DFT results

B₂K₂S₇ (space group #2), neutral S vacancy defect (site 3 of 4), 44-atom supercell by r2SCAN => mean outward shift of the defect site's first shell of neighbours -0.574 Å, largest shift of a host atom 1.208 Å
As₃Ga₇N₂P₂ (space group #1), neutral N-on-P antisite defect (site 1 of 2), 28-atom supercell by r2SCAN => mean outward shift of the defect site's first shell of neighbours -0.288 Å, largest shift of a host atom 0.376 Å
Ba₂Zn₄Ga₃Ge (barium zinc gallium germanide) (space group #21), neutral Ge-on-Ga antisite defect (5-fold site), 30-atom supercell by r2SCAN => mean outward shift of the defect site's first shell of neighbours -0.020 Å, largest shift of a host atom 0.052 Å
C₂Ge₂Si₃Sn (space group #5), neutral Ge vacancy defect, 32-atom supercell by r2SCAN => mean outward shift of the defect site's first shell of neighbours -0.019 Å, largest shift of a host atom 0.533 Å
Co3PtPd (space group R3m), neutral Pt-on-Pd antisite, 35-atom cell by r2SCAN => mean outward shift of the defect site's first shell of neighbours -0.003 Å, largest shift of a host atom 0.020 Å
lutetium trifluoride (space group #221), neutral F vacancy defect, 32-atom supercell by HSE06 => mean outward shift of the defect site's first shell of neighbours -0.019 Å, largest shift of a host atom 0.019 Å
Ga8AsSb7 (space group P2), neutral Sb-on-Ga antisite (site 2 of 4), 32-atom cell by r2SCAN => mean outward shift of the defect site's first shell of neighbours 0.277 Å, largest shift of a host atom 0.278 Å
intermetallic Sc₂Pt₃Al (space group #166), neutral Al-on-Pt antisite defect, 24-atom supercell by r2SCAN => mean outward shift of the defect site's first shell of neighbours -0.004 Å, largest shift of a host atom 0.186 Å
Ti6TaAlC4 (space group P-6m2), neutral Ti vacancy (site 1 of 3), 48-atom cell by r2SCAN => mean outward shift of the defect site's first shell of neighbours 0.049 Å, largest shift of a host atom 0.068 Å
Ga₂S₂Te₂Zn (space group #1), neutral Zn vacancy defect, 35-atom supercell by r2SCAN => mean outward shift of the defect site's first shell of neighbours -0.149 Å, largest shift of a host atom 0.917 Å
Ti₂Mo₂N₃ (titanium molybdenum nitride) (space group #139), neutral N vacancy defect (next to 4 Mo and 2 Ti), 35-atom supercell by r2SCAN => mean outward shift of the defect site's first shell of neighbours -0.056 Å, largest shift of a host atom 0.093 Å
Ti3Ni4As4 (space group I-42m), neutral Ni-on-Ti antisite (site 2 of 2), 33-atom cell by r2SCAN => mean outward shift of the defect site's first shell of neighbours -0.042 Å, largest shift of a host atom 0.049 Å
C₄CuK₃N₄ (space group #161), neutral C vacancy defect (3-fold site), 48-atom supercell by PBEsol => mean outward shift of the defect site's first shell of neighbours -0.747 Å, largest shift of a host atom 0.757 Å
MgCd₂Te₃ (magnesium cadmium telluride) (space group #156), neutral Cd vacancy defect (site 4 of 4), 36-atom supercell by r2SCAN => mean outward shift of the defect site's first shell of neighbours -0.192 Å, largest shift of a host atom 0.209 Å
Ti2CuAl3 (space group P3m1), neutral Al vacancy (site 2 of 3), 24-atom cell by r2SCAN => mean outward shift of the defect site's first shell of neighbours -0.004 Å, largest shift of a host atom 0.054 Å
intermetallic Ti₂WNi (space group #225), neutral Ti-on-Ni antisite defect, 32-atom supercell by r2SCAN => mean outward shift of the defect site's first shell of neighbours 0.064 Å, largest shift of a host atom 0.064 Å
NaAuS (space group P63/mmc), neutral S vacancy, 24-atom cell by r2SCAN (remark: doubtful: the cell's symmetry or starting geometry may have kept it from a lower structure) => mean outward shift of the defect site's first shell of neighbours -0.831 Å, largest shift of a host atom 0.831 Å
intermetallic MgY₂Pd₃Al₄ (space group #115), neutral Pd vacancy defect (8-fold site), 40-atom supercell by r2SCAN => mean outward shift of the defect site's first shell of neighbours 0.093 Å, largest shift of a host atom 0.308 Å
RhPdCuIn (space group F-43m), neutral Pd vacancy, 32-atom cell by r2SCAN => mean outward shift of the defect site's first shell of neighbours -0.097 Å, largest shift of a host atom 0.155 Å
BaCu₂GeS₃Se (space group #1), neutral Se vacancy defect, 32-atom supercell by r2SCAN => mean outward shift of the defect site's first shell of neighbours -0.076 Å, largest shift of a host atom 1.025 Å
ordered CdS₀.₂Te₀.₈ (space group #119), neutral Cd vacancy defect (site 2 of 3), 30-atom supercell by r2SCAN => mean outward shift of the defect site's first shell of neighbours -0.256 Å, largest shift of a host atom 0.269 Å
intermetallic MoPtNi₂ (space group #62), neutral Ni vacancy defect (site 1 of 2), 32-atom supercell by r2SCAN => mean outward shift of the defect site's first shell of neighbours -0.025 Å, largest shift of a host atom 0.042 Å
Co₇GePtSi₃ (space group #6), neutral Si vacancy defect (site 2 of 3), 24-atom supercell by r2SCAN => mean outward shift of the defect site's first shell of neighbours -0.045 Å, largest shift of a host atom 0.339 Å
intermetallic Ru₃Ir₂Cu₂Al₃ (space group #2), neutral Al vacancy defect (8-fold site), 30-atom supercell by r2SCAN => mean outward shift of the defect site's first shell of neighbours -0.131 Å, largest shift of a host atom 0.200 Å
intermetallic Ti₆WIr₅ (space group #65), neutral Ir vacancy defect (site 3 of 3), 36-atom supercell by r2SCAN (remark: doubtful: the result may have an error that comes from the set-up or the analysis) => mean outward shift of the defect site's first shell of neighbours -0.045 Å
ordered CdS₀.₄Se₀.₆ (space group #119), neutral Cd vacancy defect (next to 4 Se), 30-atom supercell by r2SCAN => mean outward shift of the defect site's first shell of neighbours -0.200 Å, largest shift of a host atom 0.207 Å
intermetallic Mg₈LaAg₄ (space group #139), neutral La vacancy defect, 52-atom supercell by r2SCAN => mean outward shift of the defect site's first shell of neighbours -0.011 Å, largest shift of a host atom 0.191 Å
Pb₇SnS₈ (lead tin sulfide) (space group #123), neutral S-on-Pb antisite defect (site 4 of 4), 32-atom supercell by r2SCAN (remark: doubtful: the cell's symmetry or starting geometry may have kept it from a lower structure) => mean outward shift of the defect site's first shell of neighbours 0.071 Å, largest shift of a host atom 0.089 Å
intermetallic MgTiCu₄ (space group #123), neutral Ti vacancy defect, 24-atom supercell by r2SCAN => mean outward shift of the defect site's first shell of neighbours -0.145 Å, largest shift of a host atom 0.212 Å
YZr₅N₆ (yttrium zirconium nitride) (space group #12), neutral Zr vacancy defect (site 2 of 3), 36-atom supercell by r2SCAN => mean outward shift of the defect site's first shell of neighbours 0.133 Å, largest shift of a host atom 0.149 Å
Nb₄GaC₂ (niobium gallium carbide) (space group #166), neutral Ga-on-C antisite defect, 28-atom supercell by r2SCAN => mean outward shift of the defect site's first shell of neighbours 0.194 Å, largest shift of a host atom 0.218 Å
CaInAlS₄ (calcium indium aluminum sulfide) (space group #63), neutral In-on-Al antisite defect, 28-atom supercell by r2SCAN => mean outward shift of the defect site's first shell of neighbours 0.184 Å, largest shift of a host atom 0.226 Å